First-principles data

Compound	Space group	Theory	Remark	Mixing energy relative to BaZn2Al5 and BaZn2Ga5 in the Immm structure [meV per atom]
BaZn2Al2Ga3	Cm	HSEsol	doubtful: it includes the strain energy of another functional's geometry	-7.240